PBEsol (partly with r2SCAN force constants) + T-matrix and Boltzmann transport gives Y<sub>Si</sub> in zincblende silicon carbide (q = +1, S = 2/2, without phonon–carrier scattering, n<sub>def</sub> = 1×10²⁰ cm⁻³) (remark: the same calculation in r2SCAN missed its lab check on dopants that give free carriers; leaves out scattering by the defect's spin or reorientation; from a small supercell, whose images affect the defect strongly) a mean phonon-defect scattering rate from the mass change alone (2 THz) of 0.43 ns⁻¹, a mean phonon-defect scattering rate from the mass change alone (3 THz) of 3.1 ns⁻¹, a mean phonon-defect scattering rate from the mass change alone (4 THz) of 18 ns⁻¹, a mean phonon-defect scattering rate from the mass change alone (6 THz) of 270 ns⁻¹, a mean phonon-defect scattering rate from the mass change alone (8 THz) of 86 ns⁻¹ and a mean phonon-defect scattering rate from the mass change alone (12 THz) of 56 ns⁻¹.